DFT (r2SCAN) predicts that ZnCN2 (zinc cyanamide) (No. 166) has an elastic constant (C11) of 161 GPa, an elastic constant (C12) of 72.0 GPa, an elastic constant (C13) of 83.0 GPa, an elastic constant (C33) of 421 GPa, an elastic constant (C44) of 10.6 GPa and an elastic constant (C14) of 0.3 GPa.
DFT (r2SCAN) gives Fe3IrNi4 (No. 12) an elastic constant (C11) of 356 GPa, an elastic constant (C12) of 170 GPa, an elastic constant (C13) of 127 GPa, an elastic constant (C22) of 272 GPa, an elastic constant (C23) of 190 GPa and an elastic constant (C33) of 335 GPa.
r²SCAN+rVV10 predicts that AgIn2Te3 (Imm2) has an elastic constant (C11) of 98.8 GPa, an elastic constant (C12) of 27.4 GPa, an elastic constant (C13) of 41.8 GPa, an elastic constant (C22) of 47.7 GPa, an elastic constant (C23) of 20.3 GPa and an elastic constant (C33) of 28.3 GPa.
DFT (r2SCAN) predicts that Mn2Pd3Pt4 (No. 12) has an elastic constant (C46) of 5.2 GPa.
DFT (r2SCAN) predicts that Ca2IrRuSi2 (No. 115) has an elastic constant (C11) of 214 GPa, an elastic constant (C12) of 66.6 GPa, an elastic constant (C13) of 44.2 GPa, an elastic constant (C33) of 83.7 GPa, an elastic constant (C44) of 43.3 GPa and an elastic constant (C66) of 101 GPa.
r²SCAN+rVV10 gives Ag2Cs3KSb2 (No. 6) an elastic constant (C11) of 27.3 GPa, an elastic constant (C12) of 10.0 GPa, an elastic constant (C13) of 17.3 GPa, an elastic constant (C22) of 25.4 GPa, an elastic constant (C23) of 15.1 GPa and an elastic constant (C33) of 23.4 GPa.
DFT (r2SCAN) gives Al3BaPd (No. 63) an elastic constant (C11) of 102 GPa, an elastic constant (C12) of 55.3 GPa, an elastic constant (C13) of 49.9 GPa, an elastic constant (C22) of 98.9 GPa, an elastic constant (C23) of 41.4 GPa and an elastic constant (C33) of 96.5 GPa.
DFT (r2SCAN) predicts that B4ScW3 (No. 25) has an elastic constant (C11) of 574 GPa, an elastic constant (C12) of 181 GPa, an elastic constant (C13) of 146 GPa, an elastic constant (C22) of 520 GPa, an elastic constant (C23) of 160 GPa and an elastic constant (C33) of 439 GPa.
DFT (r2SCAN) gives Ag3BiS6Sb2 (No. 2) an elastic constant (C44) of 11.4 GPa, an elastic constant (C55) of 10.8 GPa, an elastic constant (C66) of 24.7 GPa, an elastic constant (C14) of -0.5 GPa, an elastic constant (C15) of -0.6 GPa and an elastic constant (C16) of 0.2 GPa.
r²SCAN+U gives Mn2Nb2O9Zn2 (No. 165) an elastic constant (C11) of 251 GPa, an elastic constant (C12) of 130 GPa, an elastic constant (C13) of 91.2 GPa, an elastic constant (C33) of 231 GPa, an elastic constant (C44) of 38.1 GPa and an elastic constant (C14) of -10.6 GPa.
DFT (r2SCAN) predicts that La4Pt5Au2 (P2/m) has an elastic constant (C46) of 3.9 GPa.
DFT (r2SCAN) gives C2NO3Ti6 (No. 12) an elastic constant (C11) of 437 GPa, an elastic constant (C12) of 142 GPa, an elastic constant (C13) of 152 GPa, an elastic constant (C22) of 439 GPa, an elastic constant (C23) of 153 GPa and an elastic constant (C33) of 416 GPa.
DFT (r2SCAN) gives CuHfPdTi (No. 99) an elastic constant (C11) of 205 GPa, an elastic constant (C12) of 115 GPa, an elastic constant (C13) of 122 GPa, an elastic constant (C33) of 209 GPa, an elastic constant (C44) of 89.8 GPa and an elastic constant (C66) of 81.8 GPa.
r²SCAN+rVV10 predicts that P2S6Si (No. 146) has an elastic constant (C15) of 1.9 GPa.
DFT (r2SCAN) predicts that AgAu3Ca4 (No. 25) has an elastic constant (C44) of 26.2 GPa, an elastic constant (C55) of 17.7 GPa and an elastic constant (C66) of 25.7 GPa.
DFT (r2SCAN) gives Ba2Ir4Sn3Sb (P-4m2) an elastic constant (C11) of 156 GPa, an elastic constant (C12) of 79.8 GPa, an elastic constant (C13) of 89.2 GPa, an elastic constant (C33) of 147 GPa, an elastic constant (C44) of 42.0 GPa and an elastic constant (C66) of 27.4 GPa.
DFT (r2SCAN) predicts that AuPt (No. 166) has an elastic constant (C11) of 314 GPa, an elastic constant (C12) of 167 GPa, an elastic constant (C13) of 165 GPa, an elastic constant (C33) of 272 GPa, an elastic constant (C44) of 27.4 GPa and an elastic constant (C14) of -9.9 GPa.
DFT (r2SCAN) gives Ni3Cu (I4/mmm) an elastic constant (C11) of 272 GPa, an elastic constant (C12) of 171 GPa, an elastic constant (C13) of 174 GPa, an elastic constant (C33) of 267 GPa, an elastic constant (C44) of 131 GPa and an elastic constant (C66) of 127 GPa.
DFT (r2SCAN) gives Ta2Co2InSb (I-42d) an elastic constant (C11) of 331 GPa, an elastic constant (C12) of 101 GPa, an elastic constant (C13) of 101 GPa, an elastic constant (C33) of 329 GPa, an elastic constant (C44) of 80.0 GPa and an elastic constant (C66) of 80.4 GPa.
r²SCAN+rVV10 gives AuSe3SrY (No. 63) an elastic constant (C11) of 114 GPa, an elastic constant (C12) of 40.5 GPa, an elastic constant (C13) of 26.1 GPa, an elastic constant (C22) of 84.7 GPa, an elastic constant (C23) of 34.6 GPa and an elastic constant (C33) of 95.6 GPa.
r²SCAN+rVV10 gives HgSe2Zn (No. 31) an elastic constant (C11) of 83.3 GPa, an elastic constant (C12) of 51.1 GPa, an elastic constant (C13) of 37.6 GPa, an elastic constant (C22) of 90.7 GPa, an elastic constant (C23) of 38.7 GPa and an elastic constant (C33) of 99.1 GPa.
DFT (r2SCAN) predicts that AsHfRh5 (No. 123) has an elastic constant (C11) of 337 GPa, an elastic constant (C12) of 164 GPa, an elastic constant (C13) of 174 GPa, an elastic constant (C33) of 309 GPa, an elastic constant (C44) of 109 GPa and an elastic constant (C66) of 145 GPa.
r²SCAN+U gives cubic perovskite F3RbV an elastic constant (C11) of 159 GPa, an elastic constant (C12) of 33.4 GPa and an elastic constant (C44) of 30.8 GPa.
r²SCAN+rVV10 gives MnSe4Ta (No. 12) an elastic constant (C11) of 43.3 GPa, an elastic constant (C12) of 13.4 GPa, an elastic constant (C13) of 25.9 GPa, an elastic constant (C22) of 107 GPa, an elastic constant (C23) of 25.8 GPa and an elastic constant (C33) of 75.6 GPa.